First-principles data

## SnBeAs2 (space group R3m), (11-20)-oriented surface, 3.9-Å-thick slab
LDA results
electron affinity: 4.6 eV

## CdSbS2Cl (space group Pnma), (0 0 1)-oriented surface, 6.4-Å-thick slab
HSE06 results
electron affinity: 4.2 eV

## ordered In0.5Al0.5Sb (space group P3m1), (11-20)-oriented surface, 11.2-Å-thick slab
RPBE results
electron affinity: 3.8 eV

## nadorite (PbSbO2Cl), (1 0 0)-oriented surface, 8.5-Å-thick slab
GGA-PBE results
electron affinity: 4.4 eV

## cubic thallium(I) iodide, (1 1 0)-oriented surface, 5.9-Å-thick slab
r²SCAN results
electron affinity: 3.4 eV
measured: TlI (Cmcm): electron affinity 3 eV

## ordered Mg0.5Zn0.5O (space group R-3m), (10-10)-oriented surface, 4.3-Å-thick slab
PBEsol+D3 results
electron affinity: 2.8 eV

## silicon nitride, thin (0001)-oriented layer, approximately 7 Å thick, with Sb on the outermost N sites
rev-vdW-DF2 results
electron affinity: 3.9 eV

## GaAuTe2 (space group R3m), (11-20)-oriented surface, 9.1-Å-thick slab
GGA-PBE results
electron affinity: 4.3 eV

## wurtzite SnC (space group P63mc), (11-20) surface, 7.1 Å film, hydrogen-capped
HSE06@PBE results
electron affinity: 1.8 eV

## W3SeS5, two-dimensional (2D) nanosheet
r²SCAN results
remark: doubtful
electron affinity: 4.0 eV

## lutetium(III) selenide (space group Immm), (0 1 0)-oriented surface, 5.5-Å-thick slab
GGA-PBEsol results
electron affinity: 4.0 eV

## ordered GaAs0.8Sb0.2 (space group Imm2), (1 0 0)-oriented surface, 8.2-Å-thick slab
GGA-PBEsol results
electron affinity: 4.0 eV

## TiPI (space group P3m1), sheet, 2 layers
GGA-PBE results
remark: doubtful
electron affinity: 3.8 eV

## MgZnSe2 (space group R-3m), (10-10) surface, 7.7 Å film
GGA-PBEsol results
electron affinity: 4.6 eV

## orthorhombic BaI2 (space group Pnma), (001) surface, 10.6 Å film
GGA-PBEsol results
electron affinity: 2.7 eV

## silicon dioxide, thin (110)-oriented layer, ~12 Å thick
GGA-PBEsol results
electron affinity: 4.1 eV